A neutral S vacancy (site 2 of 7) in W3VS7Se (Pm, monoclinic) (vs. pure elements, 24 atoms/cell) was studied in MACE-MPA-0 (machine-learned potential) (remark: doubtful: it includes the strain energy of another functional's geometry), where its ΔEf equals 2.84 eV.

Within MACE-MPA-0 (machine-learned potential), BaCaAs2 (P-6m2) is found to have a mean atomic volume of 31.8 Å³ per atom.

Substitutional Ag on the Zn site (site 1 of 3) in Mg-La-Pt-Zn compound MgLa2Pt3Zn4 (C222, orthorhombic) (1/12 substitution) was studied in DFT (r2SCAN), where its substitutional energy equals 0.58 eV.

Within SOGGA, the (010) face of W-Ni compound W4Ni3 (Cm, monoclinic) (5.3 Å thin film) is found to have a calculated bandgap of 0.00 eV.

Within DFT (r2SCAN), the (11-20) surface of La2Al2Se (R-3m) (8.7 Å film) is found to have a work function Φ of 3.42 eV.

A neutral O vacancy (next to 2 Ca and 4 Mg) in calcium magnesium oxide (Ca3MgO4) (P4/mmm, tetragonal) (vs. pure elements, 32 atoms/cell) was studied in revTPSS (remark: doubtful: it includes the strain energy of another functional's geometry), where its ΔEf equals 5.95 eV.

Within DFT (r2SCAN), cadmium cobalt fluoride (CdCo2F6) (P-31m, trigonal) is found to have an a-axis length of 5.299 Å and a lattice constant c of 4.706 Å.

Within DFT (r2SCAN), a (11-20) film of HgZn2S3 (about 8 Å thick (on the ordered crystal's own axes), with Te for the outermost S) is found to have an electron affinity (EA) of 3.76 eV.

Substitutional Mn on the Ti site (site 1 of 4) in Ti8CN4 (P-4m2, tetragonal) (1/16 substitution) was studied in DFT (r2SCAN), where its density of electronic states g(E) within roughly 0.4 eV on either side of the Fermi level equals 0.522 states/eV per atom, its spin polarization ratio near the Fermi energy equals 3.23 %, its total spin moment per cell equals 3.228 μ_B and its maximum spin magnetic moment on a single atom equals 3.204 μ_B.

A (11-20) surface slab of In4P3As (roughly 10 Å in thickness, a {110} face of the cubic parent, outermost arsenic substituted with nitrogen) was studied in hybrid DFT (HSE06), where its ionization potential equals 5.48 eV.

A neutral As vacancy (site 1 of 5) in InGa6P2As5 (Imm2, orthorhombic) (calculated in a cell of 28 atoms) was studied in DFT (r2SCAN), where its mean radial shift ⟨Δr⟩ of the defect's first neighbours (negative if inward) equals -0.187 Å and its max. displacement of host atoms equals 0.713 Å.

The (10-11) face of V-Cr-Al compound V3Cr2Al2 (R-3m, rhombohedral) (14.3 Å thin film) was studied in MACE-MPA-0 (machine-learned potential), where its surface energy equals 2.50 J m-2.

Within DFT (r2SCAN), substitutional Zr on the Sc site (site 2 of 4) in yttrium scandium indium nitride (YSc4InN6) (Pm, monoclinic) (1/16 substitution) is found to have a substitutional energy of 0.22 eV.

Within PET-OMat-S (machine-learned potential), the (101) face of V-Pt-Ni compound V5Pt4Ni (P4/mmm, tetragonal) (5.3 Å thin film) is found to have a surface energy of 2.26 J m-2.

Within DFT-PBEsol, B substituting for N (site 5 of 5) in Hf6Zr2CN7 (Pmmm) (1 in 14) is found to have a density of electronic states g(E) within roughly 0.4 eV on either side of the Fermi level of 0.255 states/eV per atom.

Within MACE-MPA-0 (machine-learned potential), substitutional Pb on the Ge site in GeSb4Se4 (P-3m1, trigonal) (1/4 substitution) (remark: doubtful: it includes the strain energy of another functional's geometry) is found to have a substitutional energy of -0.58 eV.